Simulation summary

K<sub>2</sub>LaYO<sub>4</sub> in P2/m, monoclinic (strained +3.38% in shear between [010] and [001]) was studied in r2SCAN meta-GGA (remark: without LO-TO splitting), where its highest Γ-point phonon frequency equals 487 cm⁻¹. Ta2CO in P4/mmm was studied in MACE-MPA-0 (machine-learned potential) (remark: without LO-TO splitting), where its highest Γ-point phonon frequency equals 449 cm⁻¹. BaYAu<sub>2</sub> in P4/mmm, tetragonal was studied in HSE06 hybrid DFT (remark: without LO-TO splitting), where its highest Γ-point phonon frequency equals 137 cm⁻¹. Within DFT (PBEsol), HfWTi<sub>2</sub>Si<sub>4</sub> in Pm, monoclinic (remark: without LO-TO splitting) is found to have a highest Γ-point phonon frequency of 462 cm⁻¹. H2As2ZrO6 in P-3m1 (on the lattice of H2P2ZrO6) was studied in HSE06+D3 (remark: without LO-TO splitting), where its highest Γ-point phonon frequency equals 2368 cm⁻¹. Within DFT (PBEsol), NbRhNi<sub>2</sub> in P4/mmm, tetragonal (remark: without LO-TO splitting) is found to have a highest Γ-point phonon frequency of 249 cm⁻¹. Within DFT-LDA, Rb2NaIrCl6 in I4/m (remark: without LO-TO splitting) is found to have a highest Γ-point phonon frequency of 358 cm⁻¹. Within PET-OMat-S (machine-learned potential), HfNb<sub>2</sub>Pt in P4<sub>2</sub>/mmc, tetragonal (remark: without LO-TO splitting) is found to have a highest Γ-point phonon frequency of 277 cm⁻¹. Within PET-OMat-S (machine-learned potential), Ga<sub>4</sub>Al<sub>2</sub>As<sub>5</sub>Sb in P3m1, trigonal (remark: without LO-TO splitting) is found to have a highest Γ-point phonon frequency of 345 cm⁻¹. CaAg2Sn3 in P6/mmm (on the lattice of BaAg2Sn3) was studied in DFT (PBEsol) (remark: without LO-TO splitting), where its highest Γ-point phonon frequency equals 157 cm⁻¹. Pb<sub>3</sub>MgPtTe<sub>5</sub> in R3m, rhombohedral was studied in r2SCAN meta-GGA (remark: without LO-TO splitting), where its highest Γ-point phonon frequency equals 207 cm⁻¹. Within CHGNet 0.3.0 (machine-learned potential), ZrNi<sub>2</sub>P<sub>2</sub> in I4/mmm, tetragonal (remark: without LO-TO splitting) is found to have a highest Γ-point phonon frequency of 321 cm⁻¹.